First-principles data

Task: estimate the r2SCAN+rVV10 result for C8H14N4S in P-1.
Answer: hull distance 195 meV per atom, cohesion energy 4.39 eV per atom and density 1.37 g/cm^3

Task: estimate the HSE06 result for Zn2P4O12·8H2O in No. 2.
Answer: theoretical smallest direct band-gap energy E_g,dir 7.11 eV and theoretical E_g^SOC 6.97 eV

Q: What does r2SCAN+rVV10 give for YAsOSe2 in P4/nmm?
A: The electron density-of-states effective mass is 1.3 mₑ, the effective density of states in the conduction band at 300 K is 3.6e+19 cm⁻³, the energy separation to the next conduction band is 0.00 eV, the effective mass (holes) is 0.047 mₑ, the valence-band density-of-states effective mass is 0.49 mₑ and the valence band effective density of states N_v at 300 K is 8.6e+18 cm⁻³.

Task: estimate the r2SCAN+rVV10 result for Ba3SnO in No. 74.
Answer: interband ε_2 at 0.5 eV 12, interband ε_2 at 0.75 eV 11, interband ε_2 at 1 eV 11, interband ε_2 at 1.25 eV 10, interband ε_2 at 1.5 eV 10 and interband ε_2 at 2 eV 12

Q: What does r2SCAN+U give for Rb2BaNpO5 in No. 71?
A: The mean net atomic charge of Rb from Bader analysis is 0.84 e, the mean net atomic charge of Ba from Bader analysis is 1.62 e, the mean net atomic charge of Np from Bader analysis is 2.75 e and the mean net atomic charge of O from Bader analysis is -1.21 e.

Task: estimate the r2SCAN result for La13Mg2 in P-1.
Answer: DOS(E_F) 1.23 per eV per atom

Task: estimate the r2SCAN result for CsBC4N4 in I41/a.
Answer: formation energy per atom -0.04 eV per atom

Task: estimate the r2SCAN result for Sc4Ag3In in No. 166.
Answer: mean net atomic charge of Sc from Bader analysis 1.51 e, mean net atomic charge of Ag from Bader analysis -1.55 e and mean net atomic charge of In from Bader analysis -1.39 e